Computed values

ordered MoVS3.5Se0.5 in P3m1, chromium incorporated on the molybdenum sublattice (Cr_Mo) (site 1 of 2), substitution level 1/6 by r²SCAN+D3(BJ) -> density of electronic states g(E) within roughly 0.4 eV on either side of the Fermi level 0.154 states/eV per atom, near-E_F spin polarization -42.31 %, net magnetic moment of the simulation cell (spin only) 5.972 μB, largest local spin magnetic moment μ_spin 1.528 μB
MnRuIrGe in F-43m, (110) surface, 8.5 Å slab by r²SCAN+rVV10 -> theoretical bandgap 0.00 eV
Sr2OPo in P4/nmm by PET-MAD-S 1.6+D3(BJ) (machine-learned potential) -> K_0 49 GPa
Ga5Al3Sb8 in Cmm2 by r2SCAN meta-GGA -> cell parameter a 8.707 Å, lattice parameter b 8.707 Å, unit-cell parameter c 12.27 Å
Nb3Ru4In in R-3m, vanadium incorporated on the niobium sublattice (8-fold site), substitution level 1/12 by r2SCAN meta-GGA -> density of electronic states g(E) within roughly 0.4 eV on either side of the Fermi level 0.824 states/eV per atom, near-E_F spin polarization 21.91 %, net magnetic moment of the simulation cell (spin only) 4.286 μB, largest local spin magnetic moment μ_spin 1.704 μB
NiBi4 in P4/nbm by SevenNet-0 (machine-learned potential) (remark: without LO-TO splitting) -> highest optical phonon frequency at Γ 125 cm-1
Nb4Cr4CN3 in Amm2, neutral antisite chromium on the niobium sublattice (Cr_Nb) (next to 5 N), 24 atoms/cell by GGA-PBEsol -> density of electronic states g(E) within roughly 0.4 eV on either side of the Fermi level 0.493 states/eV per atom, near-E_F spin polarization 9.26 %, net magnetic moment of the simulation cell (spin only) 1.764 μB, largest local spin magnetic moment μ_spin 1.678 μB
SrCa2Cu2 in Cc, neutral antisite copper on the calcium sublattice (Cu_Ca) (3-fold site), 30 atoms/cell by GGA-PBEsol -> density of electronic states g(E) within roughly 0.4 eV on either side of the Fermi level 0.634 states/eV per atom